rhombohedral Pd2AgSn4 (10-11) (R-3m), 3.7 Å film | r2SCAN+D3(BJ) | work function Φ: 4.4 eV
tetragonal SrNiGeN (100) (P4/nmm), 7.5 Å film | MGGAC (remark: doubtful) | work function Φ: 3.0 eV
MgHfBi, (100) thin film, about 11 Å thick ({110} on the underlying tetragonal axes), with Hg for the outermost Mg | DFT-PBEsol | work function Φ: 4.2 eV
tetragonal CoAlGe (100) (P4/nmm), 7.8 Å film | DFT-PBEsol (remark: doubtful: the differences between the cells may be largely numerical noise or rounding) | work function Φ: 4.8 eV
rhombohedral IrRh2CoAl4 (10-10) (R-3m), 3.6 Å film | r2SCAN+rVV10 | work function Φ: 4.4 eV
LaIrSn (P-62m), (10-10) surface, 19.3 Å film | r2SCAN+SOC | work function Φ: 2.8 eV
tetragonal TiPd4 (110) (I4/m), 8.7 Å film | DFT-r2SCAN | work function Φ: 4.4 eV
tetragonal Ta3Cr (110) (P4/mmm), 6.7 Å film | DFT-HSE06 | work function Φ: 4.8 eV
tetragonal Hf8Al (101) (I4/mmm), 7.8 Å film | TASK | work function Φ: 3.1 eV
Hf2CrN3 (Immm), (001) surface, 13.8 Å film | HSEsol | work function Φ: 3.8 eV
tetragonal Hf2Au3 (100) (P4/nmm), 7.0 Å film | TM | work function Φ: 4.1 eV
ZrPd4Al3 (R-3m), (10-10) surface, 6.3 Å film | DFT-PBEsol | work function Φ: 4.0 eV
HfZrAg (I4mm), (110) surface, 9.0 Å film | DFT-r2SCAN | work function Φ: 3.8 eV
cubic PdAsS (001) (P213), 5.9 Å film | r2SCAN+SOC | work function Φ: 5.2 eV
orthorhombic CaLaNiCu (010) (Amm2), 7.9 Å film | HSEsol | work function Φ: 3.1 eV
Rh2Co, (0001) thin film, about 13 Å thick ({111} on the underlying cubic axes), with Ag for the outermost Rh | HSE12s (remark: doubtful) | work function Φ: 4.7 eV
tetragonal Fe7Ir (100) (I4/mmm), 10.1 Å film | DFT-r2SCAN | work function Φ: 4.9 eV
Hf4InSn (P4/mcc), (101) surface, 6.5 Å film | DFT-HSE06 | work function Φ: 3.8 eV
monoclinic SrCu2In5 (001) (C2/m), 8.1 Å film | DFT-r2SCAN | work function Φ: 4.2 eV
tetragonal MgLaPt (100) (P4/nmm), 8.4 Å film | DFT-PBEsol | work function Φ: 3.2 eV
MoPt2 (Immm), (100) surface, 5.5 Å film | HSEsol+SOC | work function Φ: 5.2 eV
rhombohedral Sc4Ir3 (0001) (R-3m), 7.3 Å film | DFT-PBEsol | work function Φ: 2.8 eV
Rh2In3, (0001) thin film, about 11 Å thick | DFT-PBEsol | work function Φ: 4.4 eV
orthorhombic Fe2Ir (001) (Cmcm), 10.1 Å film | DFT-PBEsol (remark: not the ground state; doubtful) | work function Φ: 5.1 eV